tetragonal Ag<sub>4</sub>As (space group I4/m)
functional: r²SCAN
imaginary part of the interband dielectric function at 3 eV: 9.5
imaginary part of the interband dielectric function at 5 eV: 5.9

Ba8RhN2 (space group C2/m)
functional: r2SCAN+rVV10
magnetic moment: 0.05 μB per atom

tetragonal ScLaO<sub>2</sub>S (space group P4mm)
functional: r²SCAN
Sc quadrupolar coupling magnitude: 25.9 MHz
Sc NQR frequency ν<sub>NQR</sub> (highest line): 5.55 MHz
electric field gradient V<sub>zz</sub> at O: -1.33 ×10²¹ V/m²
asymmetry parameter η of the O EFG tensor: 0.11
O quadrupolar coupling magnitude: 0.821 MHz
O NQR frequency ν<sub>NQR</sub> (highest line): 0.246 MHz

triclinic C<sub>8</sub>H<sub>20</sub>N<sub>6</sub>O<sub>4</sub>S<sub>2</sub> (space group P-1)
functional: r2SCAN+rVV10
energy separation ΔE to the next valence band: 0.01 eV

monoclinic Ag<sub>2</sub>PdN<sub>4</sub>O<sub>8</sub> (space group P2<sub>1</sub>/c)
functional: r²SCAN
elastic tensor component C<sub>46</sub>: -1.5 GPa

tetragonal Al<sub>2</sub>InTi<sub>9</sub> (space group P4/mmm)
functional: r²SCAN
bulk modulus B<sub>0</sub>: 102 GPa

tetragonal Ru<sub>3</sub>MnZr<sub>4</sub> (space group P4/mmm)
functional: r²SCAN
μ_Mn: 3.36 μB

K2CuH2F8 (space group P21/c)
functional: r²SCAN
average net Bader charge per K atom: 0.92 e
average net Bader charge per Cu atom: 1.83 e
average net Bader charge per H atom: 0.75 e
average net Bader charge per F atom: -0.65 e